Simulation summary

Formula & Symmetry & Case & Theory & Remark & Result & expt. \\
\hline
Ge2SSe & Pmn21 & +2.4% biaxial strain in the (010) plane, other dimensions held & TASK & doubtful & hole mass (harmonic mean over directions) 0.445 m_e & - \\
GeSi3O8 & C2 & +1% biaxial strain in the (001) plane & GLLB-SC & doubtful & hole mass (harmonic mean over directions) 2.839 m_e & - \\
monoclinic W$_{3}$MoSe$_{7}$Te & Cm & +1.12% shear strain between [001] and [010] & DFT (PBE) & - & hole mass (harmonic mean over directions) 0.956 m_e & - \\
orthorhombic Ba$_{2}$ScTaO$_{6}$ & Pmm2 & -3% uniaxial strain along [100] & DFT (PBEsol) & doubtful & hole mass (harmonic mean over directions) 1.635 m_e & - \\
cinnabar-type HgTe & - & +2% biaxial strain in the (0001) plane & DFT (PBEsol) & - & hole mass (harmonic mean over directions) 1.075 m_e; energy relative to the unstrained cell 3.212 meV/atom; mean in-plane stress, positive in tension 0.871 GPa & unstrained HgTe (F-43m): hole mass = 0.5 m_e \\
Lu3La3Ga2O10 & Fmm2 & - & DFT (PBEsol) & - & hole mass (harmonic mean over directions) 0.965 m_e & - \\
ScTaO4 & I-4m2 & - & DFT-LDA & - & hole mass (harmonic mean over directions) 1.759 m_e & - \\
tetragonal CaTa$_{2}$O$_{6}$ & P4$_{2}$/mnm & - & DFT (PBE) & - & hole mass (harmonic mean over directions) 2.365 m_e & - \\